Computed values

wet-etch step in which HF in water breaks the In-P bond of the InP cluster model InCl<sub>2</sub>(H<sub>2</sub>O)-PH<sub>2</sub>, microsolvated by 3 extra waters, 1 mol/L etchant, metal binds the entering ligand first / PBE0-D3(BJ)/SMD//B3LYP-D4 (remark: this method missed its lab check; the metal has fewer neighbors than in many solids, so may react far more easily than its film; the metal may hold too few waters; ωB97M-V's barriers on metals are below measured ones) / overall free-energy barrier ΔG‡ (25 °C, largest climb from the reactants or any earlier minimum): 62.8 kJ/mol / per-bond log10 TST rate (rate in s⁻¹) for 1 M etchant at T = 25 °C: 1.8
reaction SiF<sub>3</sub>-SiH<sub>2</sub>F + OH⁻ (Si-Si cleavage, aqueous, Si cluster model), 3 additional explicit H₂O, etchant at 1 mol L⁻¹, associative reaction path / DLPNO-CCSD(T)/CBS//B3LYP-D4 plus ωB97M-V/SMD solvation (remark: this method missed its lab check) / overall free-energy barrier ΔG‡ (25 °C, largest climb from the reactants or any earlier minimum): 82.4 kJ/mol / per-bond log10 TST rate (rate in s⁻¹) for 1 M etchant at T = 25 °C: -1.6
breaking of the Al-N bond in a cluster model of AlN, AlCl₂(H₂O)-NH₂, on reaction with HF in the aqueous phase, 3 additional explicit H₂O, etchant at 1 mol L⁻¹, path starting with binding of the new group at the metal center / LC-ωPBE-D3(BJ)/SMD//B3LYP-D4 (remark: this method missed its lab check; the metal has fewer neighbors than in many solids, so may react far more easily than its film; the metal may hold too few waters; ωB97M-V's barriers on metals are below measured ones) / overall free-energy barrier ΔG‡ (25 °C, largest climb from the reactants or any earlier minimum): 57.6 kJ/mol / per-bond log10 TST rate (rate in s⁻¹) for 1 M etchant at T = 25 °C: 2.7
the aqueous cleavage of the Si-O bond of Si(OH)3-OH by H3PO4, 2 further explicit waters, etchant at 1 mol/L, associative path / ωB97M-V/C-PCM//B3LYP-D4 (remark: this method missed its lab check) / overall free-energy barrier ΔG‡ (25 °C, largest climb from the reactants or any earlier minimum): 50.4 kJ/mol / per-bond log10 TST rate (rate in s⁻¹) for 1 M etchant at T = 25 °C: 4.0
the aqueous cleavage of the Mo-O bond of MoO2(OH)-OMoO2OH (a cluster model of MoO3) by acid hydrolysis with H3O⁺, no further explicit waters, etchant at 1 mol/L, hydrolysis / ωB97M-V/SMD//B3LYP-D4 (remark: this method missed its lab check; rough, as its top isn't a saddle; the metal has fewer neighbors than in many solids, so may react far more easily than its film; the metal may hold too few waters; with so few waters the barrier may be far off; ωB97M-V's barriers on metals are below measured ones; forms with a further bridge, which can be much lower, were left out) / overall free-energy barrier ΔG‡ (25 °C, largest climb from the reactants or any earlier minimum): 43.8 kJ/mol / per-bond log10 TST rate (rate in s⁻¹) for 1 M etchant at T = 25 °C: 5.1
aqueous oxidation of the Si-Si bond of SiH3-SiH3 (a cluster model of silicon) by H2O2 with HCl, 3 further explicit H2O molecules, [etchant] 1 M, preassociated, alternative path, one-step oxidation pathway / ωB97M-V/SMD//B3LYP-D4 (remark: this method missed its lab check) / overall free-energy barrier ΔG‡ (25 °C, largest climb from the reactants or any earlier minimum): 141.4 kJ/mol
cleavage of the Si–N bond of the silicon nitride cluster model SiF<sub>3</sub>-NHSiH<sub>3</sub> by H<sub>3</sub>PO<sub>4</sub> in aqueous solution, 6 extra explicit H2O, [etchant] = 1 M, associative alternative to the lowest pathway found / LC-ωPBE-D3(BJ)/SMD//B3LYP-D4 (remark: this method missed its lab check; rough, as a constrained structure stands in for a saddle; ωB97M-V's Si-N barriers are far below those from measured etch rates) / overall free-energy barrier ΔG‡ (25 °C, largest climb from the reactants or any earlier minimum): 47.7 kJ/mol
aqueous cleavage of the Ge-F bond of Ge(OH)3-F by F⁻, 3 additional explicit H₂O, etchant at 1 mol L⁻¹, associative reaction path / LC-ωPBE-D3(BJ)/SMD//B3LYP-D4 (remark: this method missed its lab check) / overall free-energy barrier ΔG‡ (25 °C, largest climb from the reactants or any earlier minimum): 34.4 kJ/mol / per-bond log10 TST rate (rate in s⁻¹) for 1 M etchant at T = 25 °C: 6.8
H<sub>3</sub>PO<sub>4</sub>-facilitated water attack on cluster-modeled SiGe (SiH<sub>2</sub>(GeH<sub>3</sub>)-OH) with Si-O bond rupture in an aqueous medium, 3 additional explicit H₂O, etchant at 1 mol L⁻¹, associative reaction path / ωB97M-V/SMD//B3LYP-D4 (remark: this method missed its lab check) / overall free-energy barrier ΔG‡ (25 °C, largest climb from the reactants or any earlier minimum): 59.1 kJ/mol / per-bond log10 TST rate (rate in s⁻¹) for 1 M etchant at T = 25 °C: 2.4 / common logarithm of the per-bond second-order rate constant k<sub>2</sub> in L mol⁻¹ s⁻¹ (Eyring theory, 25 °C, infinite dilution): 2.4
the aqueous oxidation of the Si-C bond of SiF3-CH2SiH3 (a cluster model of SiC or SiCO) by H2O2, 3 further explicit waters, etchant at 1 mol/L, multistep oxidation / LC-ωPBE-D3(BJ)/SMD//B3LYP-D4 (remark: this method missed its lab check) / overall free-energy barrier ΔG‡ (25 °C, largest climb from the reactants or any earlier minimum): 154.3 kJ/mol / per-bond log10 TST rate (rate in s⁻¹) for 1 M etchant at T = 25 °C: -14.2
the aqueous cleavage of the Si-N bond of Si(NH2)3-NH2 (a cluster model of silicon nitride) by acid hydrolysis with H3O⁺, 2 further explicit waters, etchant at 1 mol/L, associative path / PBE0-D3(BJ)/SMD//B3LYP-D4 (remark: this method missed its lab check; ωB97M-V's Si-N barriers are far below those from measured etch rates) / overall free-energy barrier ΔG‡ (25 °C, largest climb from the reactants or any earlier minimum): 36.3 kJ/mol / per-bond log10 TST rate (rate in s⁻¹) for 1 M etchant at T = 25 °C: 6.4
aqueous cleavage of the Ge-H bond of Ge(GeH3)3-H (a cluster model of germanium) by acid hydrolysis with H3O⁺, direct reaction in 1 M etchant without forming an adduct, 3 extra explicit solvent waters / PBE0-D3(BJ)/SMD//B3LYP-D4 (remark: this method missed its lab check; ωB97M-V's barriers for Ge and SiGe are far above those from measured etch rates) / overall free-energy barrier ΔG‡ (25 °C, largest climb from the reactants or any earlier minimum): 142.3 kJ/mol / per-bond log10 TST rate (rate in s⁻¹) for 1 M etchant at T = 25 °C: -12.1
the aqueous cleavage of the Si-O bond of Si(OSiH3)F2-OSiH3 (a cluster model of SiO2) by acid hydrolysis with H3O⁺, 6 further explicit waters, etchant at 1 mol/L, associative path / ωB97M-V/SMD//B3LYP-D4 (remark: this method missed its lab check; probably too high, as the hydronium must stay beside the bond) / overall free-energy barrier ΔG‡ (25 °C, largest climb from the reactants or any earlier minimum): 56.1 kJ/mol / per-bond log10 TST rate (rate in s⁻¹) for 1 M etchant at T = 25 °C: 3.0 / common logarithm of the per-bond second-order rate constant k<sub>2</sub> in L mol⁻¹ s⁻¹ (Eyring theory, 25 °C, infinite dilution): 3.0
the aqueous oxidation of the Si-H bond of Si(OH)-H on an edge of a ten-atom cage cut from silicon and capped with H, as on a (100) face (a cluster model of silicon) by peracetic acid with HF, 3 further explicit waters, etchant at 1 mol/L, its parts already together, multistep oxidation / r2SCAN-D4/SMD//B3LYP-D4 (remark: this method missed its lab check) / overall free-energy barrier ΔG‡ (25 °C, largest climb from the reactants or any earlier minimum): 54.7 kJ/mol / common logarithm of the transition-state theory (TST) rate per bond per second with 1 molar pre-associated etchant at 25 °C: 3.2
Ge(GeH<sub>3</sub>)(OH)<sub>2</sub>-GeH<sub>3</sub> + HF reaction in water (Ge-Ge cleavage, Ge cluster model), 1 further explicit water, etchant at 1 mol/L, direct path with no adduct / r2SCAN-D4/SMD//B3LYP-D4 (remark: this method missed its lab check; ωB97M-V's barriers for Ge and SiGe are far above those from measured etch rates) / overall free-energy barrier ΔG‡ (25 °C, largest climb from the reactants or any earlier minimum): 166.6 kJ/mol / per-bond log10 TST rate (rate in s⁻¹) for 1 M etchant at T = 25 °C: -16.4
aqueous hydrolysis of the silicon model compound Si(SiH<sub>3</sub>)F<sub>2</sub>-SiH<sub>3</sub> at the Si-Si bond, pure water, 4 explicit water molecules added, via the associative pathway / ωB97M-V/C-PCM//B3LYP-D4 (remark: this method missed its lab check) / overall free-energy barrier ΔG‡ (25 °C, largest climb from the reactants or any earlier minimum): 87.4 kJ/mol / log10(k<sub>Eyring</sub>/s⁻¹) per bond at 25 °C in pure water: -2.5
Si-O bond rupture in the Si(CF<sub>3</sub>)(OH)<sub>2</sub>-OSiH<sub>3</sub> model cluster by water in aqueous solution, representing a low-k film or a silane monolayer, pure water, 3 explicit water molecules added, via the associative pathway / ωB97M-V/C-PCM//B3LYP-D4 (remark: this method missed its lab check) / overall free-energy barrier ΔG‡ (25 °C, largest climb from the reactants or any earlier minimum): 50.7 kJ/mol / log10(k<sub>Eyring</sub>/s⁻¹) per bond at 25 °C in pure water: 3.9
aqueous-phase water attack that cleaves the Si-C bond of a low-k carbon-doped oxide model (the Si(OH)<sub>3</sub>-CH<sub>3</sub> cluster), 1 further explicit water, in pure water, an alternative to the lowest path found, dissociative path / ωB97M-V/C-PCM//B3LYP-D4 (remark: this method missed its lab check; rough, as a constrained structure stands in for a saddle) / overall free-energy barrier ΔG‡ (25 °C, largest climb from the reactants or any earlier minimum): 232.2 kJ/mol
the aqueous cleavage of the Si-O bond of Si(OH)3-OH by water (helped by ethylenediamine), 3 further explicit waters, etchant at 1 mol/L, an alternative to the lowest path found, associative path / PBE0-D3(BJ)/SMD//B3LYP-D4 (remark: this method missed its lab check) / overall free-energy barrier ΔG‡ (25 °C, largest climb from the reactants or any earlier minimum): 60.2 kJ/mol
wet-etch step in which H<sub>3</sub>PO<sub>4</sub> in water breaks the Si-O bond of the SiO<sub>2</sub> cluster model Si(OH)<sub>3</sub>-OSi(OSiH<sub>3</sub>)<sub>3</sub>, 3 additional explicit H₂O, etchant at 1 mol L⁻¹, associative reaction path / PBE0-D3(BJ)/SMD//B3LYP-D4 (remark: this method missed its lab check) / overall free-energy barrier ΔG‡ (25 °C, largest climb from the reactants or any earlier minimum): 71.0 kJ/mol / per-bond log10 TST rate (rate in s⁻¹) for 1 M etchant at T = 25 °C: 0.4
wet-chemical step in which aqueous OH⁻ breaks the Si-Cl bond on post-halogen-etch silicon (modeled as the cluster Si(SiH<sub>3</sub>)<sub>3</sub>-Cl), 1 M etchant, 4 more waters treated explicitly, direct channel with no intermediate adduct, distinct from the lowest-lying path found / r2SCAN-D4/SMD//B3LYP-D4 (remark: this method missed its lab check; rough, as a constrained structure stands in for a saddle) / overall free-energy barrier ΔG‡ (25 °C, largest climb from the reactants or any earlier minimum): 33.6 kJ/mol
wet-etch step in which H<sub>3</sub>PO<sub>4</sub> in water breaks the Si-N bond of the SiBN cluster model SiF<sub>3</sub>-NHBH<sub>2</sub>, 3 additional explicit H₂O, etchant at 1 mol L⁻¹, associative reaction path / PBE0-D3(BJ)/SMD//B3LYP-D4 (remark: this method missed its lab check; ωB97M-V's Si-N barriers are far below those from measured etch rates) / overall free-energy barrier ΔG‡ (25 °C, largest climb from the reactants or any earlier minimum): 56.3 kJ/mol / per-bond log10 TST rate (rate in s⁻¹) for 1 M etchant at T = 25 °C: 2.9
aqueous cleavage of the Si-O bond of Si(OH)3-OC(O)CH3 (a cluster model of deposited SiO2) by HF with H3O⁺, 3 extra explicit H2O, [preassociated etchant] = 1 M, associative mechanism / LC-ωPBE-D3(BJ)/SMD//B3LYP-D4 (remark: this method missed its lab check) / overall free-energy barrier ΔG‡ (25 °C, largest climb from the reactants or any earlier minimum): 52.2 kJ/mol / common logarithm of the transition-state theory (TST) rate per bond per second with 1 molar pre-associated etchant at 25 °C: 3.6
Si–Cl bond cleavage by F⁻ in Si(SiH<sub>3</sub>)<sub>3</sub>–Cl (a cluster model of halogen-etched silicon) in aqueous solution, 6 additional explicit H₂O, etchant at 1 mol L⁻¹, associative reaction path / ωB97M-V/SMD//B3LYP-D4 (remark: this method missed its lab check; rough, as its top isn't a saddle) / overall free-energy barrier ΔG‡ (25 °C, largest climb from the reactants or any earlier minimum): 22.5 kJ/mol / per-bond log10 TST rate (rate in s⁻¹) for 1 M etchant at T = 25 °C: 8.9 / common logarithm of the per-bond second-order rate constant k<sub>2</sub> in L mol⁻¹ s⁻¹ (Eyring theory, 25 °C, infinite dilution): 8.9